DFT results

According to PET-OMAD-S (machine-learned potential), GaB2NP2 (P3m1) has a C44 of 98.52 GPa, a Poisson's ratio (Voigt–Reuss–Hill average) of 0.207, an empirically estimated Vickers hardness of 17.58 GPa, a longitudinal sound speed in the polycrystalline material of 8.912 km/s, a polycrystalline transverse sound velocity of 5.414 km/s and a Debye temperature (elastic) of 785.5 K.
At the PET-OMat-S (machine-learned potential) level, MoGeSi (P4/mmm) shows a C44 of 146.3 GPa, a Poisson's ratio (Voigt–Reuss–Hill average) of 0.184, a longitudinal sound speed in the polycrystalline material of 6.963 km/s, a polycrystalline transverse sound velocity of 4.335 km/s and a Debye temperature (elastic) of 584.1 K.
At the rigid-ion Morse (force field) level, Li2CaTiO4 (I-42m) shows a C44 of 31.04 GPa, a Poisson's ratio (Voigt–Reuss–Hill average) of 0.371, a longitudinal sound speed in the polycrystalline material of 6.482 km/s, a polycrystalline transverse sound velocity of 2.935 km/s and a Debye temperature (elastic) of 437.9 K.
At the DFT-PBEsol level, AgHg2GaS4 (I-42m) shows a C44 of 25.16 GPa, a Poisson's ratio (Voigt–Reuss–Hill average) of 0.372, a longitudinal sound speed in the polycrystalline material of 3.764 km/s, a polycrystalline transverse sound velocity of 1.697 km/s and a Debye temperature (elastic) of 200.1 K.
According to PET-OMat-S (machine-learned potential), LiSrP (P4/nmm) has a C44 of 33.61 GPa, a Poisson's ratio (Voigt–Reuss–Hill average) of 0.206, a longitudinal sound speed in the polycrystalline material of 5.228 km/s, a polycrystalline transverse sound velocity of 3.182 km/s and a Debye temperature (elastic) of 374.4 K.
At the MACE-MPA-0 (machine-learned potential) level, NbPd6Sn (P4/mmm) shows a C44 of 76.70 GPa, a Poisson's ratio (Voigt–Reuss–Hill average) of 0.312, a longitudinal sound speed in the polycrystalline material of 4.806 km/s, a polycrystalline transverse sound velocity of 2.514 km/s and a Debye temperature (elastic) of 331.1 K.
At the DFT-PBEsol level, Mn3Ru (Pm-3m) (remark: doubtful) shows a C44 of 206.6 GPa, a Poisson's ratio (Voigt–Reuss–Hill average) of 0.280, a longitudinal sound speed in the polycrystalline material of 7.333 km/s, a polycrystalline transverse sound velocity of 4.056 km/s and a Debye temperature (elastic) of 601.4 K.
According to PET-OMat-S (machine-learned potential), Al2Se2Te (I41md) has a C44 of 17.75 GPa, a Poisson's ratio (Voigt–Reuss–Hill average) of 0.212, a longitudinal sound speed in the polycrystalline material of 3.340 km/s, a polycrystalline transverse sound velocity of 2.019 km/s and a Debye temperature (elastic) of 214.4 K.
At the PET-OMAD-S (machine-learned potential) level, TiAu2Sn (P4/mmm) shows a C44 of 47.22 GPa, a Poisson's ratio (Voigt–Reuss–Hill average) of 0.373, a longitudinal sound speed in the polycrystalline material of 3.645 km/s, a polycrystalline transverse sound velocity of 1.642 km/s and a Debye temperature (elastic) of 211.3 K.
At the PET-OMat-S (machine-learned potential) level, V2CuAl (P4/mmm) shows a C44 of 112.5 GPa and a Poisson's ratio (Voigt–Reuss–Hill average) of 0.298.
According to SevenNet-0 (machine-learned potential), CuZnAl4 (I41/amd) has a C44 of 28.48 GPa, a Poisson's ratio (Voigt–Reuss–Hill average) of 0.363, a longitudinal sound speed in the polycrystalline material of 5.387 km/s, a polycrystalline transverse sound velocity of 2.500 km/s and a Debye temperature (elastic) of 325.4 K.
According to SevenNet-0 (machine-learned potential), Mn2Ga2Ge (P-3m1) has a C44 of 21.76 GPa, a Poisson's ratio (Voigt–Reuss–Hill average) of 0.388, a longitudinal sound speed in the polycrystalline material of 3.992 km/s, a polycrystalline transverse sound velocity of 1.711 km/s and a Debye temperature (elastic) of 233.0 K.
At the rigid-ion Morse (force field) level, Sc2ZnSiO6 (R3) shows a C44 of 62.77 GPa, a Poisson's ratio (Voigt–Reuss–Hill average) of 0.281, a longitudinal sound speed in the polycrystalline material of 7.843 km/s, a polycrystalline transverse sound velocity of 4.328 km/s and a Debye temperature (elastic) of 656.9 K.
According to PET-OMat-S (machine-learned potential), B7NAs6 (R3) has a C44 of 123.3 GPa, a Poisson's ratio (Voigt–Reuss–Hill average) of 0.154, a longitudinal sound speed in the polycrystalline material of 7.975 km/s, a polycrystalline transverse sound velocity of 5.099 km/s and a Debye temperature (elastic) of 717.3 K.
At the PET-OMat-S (machine-learned potential) level, Cd5S3SeTe (R3m) shows a C44 of 13.56 GPa, a Poisson's ratio (Voigt–Reuss–Hill average) of 0.349, a longitudinal sound speed in the polycrystalline material of 3.660 km/s, a polycrystalline transverse sound velocity of 1.761 km/s and a Debye temperature (elastic) of 192.3 K.
At the MACE-MPA-0 (machine-learned potential) level, ZrAuAl (P-6m2) shows a C44 of 60.40 GPa, a Poisson's ratio (Voigt–Reuss–Hill average) of 0.289, a longitudinal sound speed in the polycrystalline material of 4.597 km/s, a polycrystalline transverse sound velocity of 2.502 km/s and a Debye temperature (elastic) of 313.4 K.
According to PET-OMat-S (machine-learned potential), Zr6CN5 (R32) has a C44 of 46.89 GPa, a Poisson's ratio (Voigt–Reuss–Hill average) of 0.313, a longitudinal sound speed in the polycrystalline material of 6.860 km/s, a polycrystalline transverse sound velocity of 3.578 km/s and a Debye temperature (elastic) of 512.2 K.
According to PET-OMat-S (machine-learned potential), K2Ca2PAs (P4mm) has a C44 of 5.98 GPa, a Poisson's ratio (Voigt–Reuss–Hill average) of 0.295, a longitudinal sound speed in the polycrystalline material of 4.061 km/s, a polycrystalline transverse sound velocity of 2.188 km/s and a Debye temperature (elastic) of 227.1 K.
At the PET-MAD-S 1.6+D3(BJ) (machine-learned potential) level, SrCd2F6 (P-31m) shows a C44 of 31.38 GPa, a Poisson's ratio (Voigt–Reuss–Hill average) of 0.377, a longitudinal sound speed in the polycrystalline material of 4.116 km/s, a polycrystalline transverse sound velocity of 1.832 km/s and a Debye temperature (elastic) of 241.8 K.
At the PET-OMat-S (machine-learned potential) level, HfNiAg (I4mm) shows a C44 of 59.67 GPa, a Poisson's ratio (Voigt–Reuss–Hill average) of 0.326, a longitudinal sound speed in the polycrystalline material of 4.157 km/s, a polycrystalline transverse sound velocity of 2.113 km/s and a Debye temperature (elastic) of 277.3 K.
At the SevenNet-0 (machine-learned potential) level, ScCu5 (P6/mmm) shows a C44 of 30.25 GPa, a Poisson's ratio (Voigt–Reuss–Hill average) of 0.337, a longitudinal sound speed in the polycrystalline material of 4.753 km/s, a polycrystalline transverse sound velocity of 2.357 km/s and a Debye temperature (elastic) of 325.8 K.
According to PET-OMAD-S (machine-learned potential), GaAlSe3 (R3c) has a C44 of 21.38 GPa, a Poisson's ratio (Voigt–Reuss–Hill average) of 0.328, a longitudinal sound speed in the polycrystalline material of 4.651 km/s, a polycrystalline transverse sound velocity of 2.355 km/s and a Debye temperature (elastic) of 285.7 K.
According to MACE-MPA-0 (machine-learned potential), Ga4B2PSb5 (P3m1) has a C44 of 25.89 GPa, a Poisson's ratio (Voigt–Reuss–Hill average) of 0.302, an empirically estimated Vickers hardness of 4.227 GPa, a longitudinal sound speed in the polycrystalline material of 4.272 km/s, a polycrystalline transverse sound velocity of 2.276 km/s and a Debye temperature (elastic) of 262.2 K.
At the MACE-MPA-0 (machine-learned potential) level, LaZrNi2Ge2 (P-3m1) shows a C44 of 45.58 GPa, a Poisson's ratio (Voigt–Reuss–Hill average) of 0.276, a longitudinal sound speed in the polycrystalline material of 4.864 km/s, a polycrystalline transverse sound velocity of 2.708 km/s and a Debye temperature (elastic) of 338.1 K.
At the PET-OMat-S (machine-learned potential) level, Y4ZnGe3 (P4/mmm) shows a C44 of 11.76 GPa, a Poisson's ratio (Voigt–Reuss–Hill average) of 0.403, a longitudinal sound speed in the polycrystalline material of 3.787 km/s, a polycrystalline transverse sound velocity of 1.527 km/s and a Debye temperature (elastic) of 181.8 K.
According to PET-MAD-S 1.6 (machine-learned potential), Ba3Mg2Cu2Bi4 (P-3m1) has a C44 of 25.40 GPa, a Poisson's ratio (Voigt–Reuss–Hill average) of 0.242, a longitudinal sound speed in the polycrystalline material of 3.288 km/s, a polycrystalline transverse sound velocity of 1.919 km/s and a Debye temperature (elastic) of 199.0 K.
At the DFT-PBEsol level, TiPtCuAl (F-43m) shows a C44 of 98.83 GPa, an unscreened plasma energy averaged over polarisation directions of 1.916 eV, a product of resistivity and electron mean free path, averaged over directions of 31.73 10⁻¹⁶ Ω m² and a Poisson's ratio (Voigt–Reuss–Hill average) of 0.386.
At the PET-MAD-S 1.6 (machine-learned potential) level, CdTl4Sb4Te (R3m) shows a C44 of 12.75 GPa, a Poisson's ratio (Voigt–Reuss–Hill average) of 0.330, a longitudinal sound speed in the polycrystalline material of 2.933 km/s, a polycrystalline transverse sound velocity of 1.477 km/s and a Debye temperature (elastic) of 148.0 K.
According to PET-MAD-S 1.6 (machine-learned potential), HfMoSn (I4/mmm) (remark: doubtful: the cell is unstable against strain in DFT) has a C44 of 50.96 GPa and a Poisson's ratio (Voigt–Reuss–Hill average) of 0.380.
According to DFT (r2SCAN), AuMgBi (P3m1) has a C44 of -0.55 GPa.
At the SevenNet-l3i5 (machine-learned potential) level, CdHg4SeTe4 (R3m) shows a C44 of 10.15 GPa, a Poisson's ratio (Voigt–Reuss–Hill average) of 0.344, a longitudinal sound speed in the polycrystalline material of 2.674 km/s, a polycrystalline transverse sound velocity of 1.303 km/s and a Debye temperature (elastic) of 132.5 K.
At the DFT (LDA) level, TaWMoRu (F-43m) shows a C44 of 119.0 GPa, a Poisson's ratio (Voigt–Reuss–Hill average) of 0.320, a longitudinal sound speed in the polycrystalline material of 5.471 km/s, a polycrystalline transverse sound velocity of 2.812 km/s and a Debye temperature (elastic) of 379.4 K.